First-principles data

| crystal | symmetry | case | functional | result |
|---|---|---|---|---|
| NaLuO2 | No. 194 | at a pressure of 6 GPa | N12 | computed Eg (direct) 4.345 eV |
| HfSnS4 | No. 164 | using the HfTiS4 cell parameters | rev-vdW-DF2 | computed Eg (direct) 1.319 eV |
| sodium metaborate | No. 36 | +1.5% uniaxial deformation along [010] | HSE06 hybrid DFT | computed Eg (direct) 5.962 eV; energy difference ΔE with respect to the unstrained lattice 0.562 meV per atom; uniaxial normal stress (compression negative) 0.950 GPa |
| Cs2GeCl5Br | I4mm | +1.6% uniaxial strain along [110], other dimensions held | HISS | computed Eg (direct) 3.873 eV; energy difference ΔE with respect to the unstrained lattice 0.391 meV per atom; uniaxial normal stress (compression negative) 0.242 GPa |
| YSeO3F | P21/m | - | GW (G₀W₀@r²SCAN) | computed Eg (direct) 6.766 eV |
| Ca4AsPO | No. 107 | - | HLE16 | computed Eg (direct) 1.930 eV |
| ordered CdS0.8Se0.2 | No. 8 | - | r2SCAN meta-GGA | computed Eg (direct) 1.373 eV |
| CdInSbTe | No. 160 | - | SCAN0 | computed Eg (direct) 1.571 eV |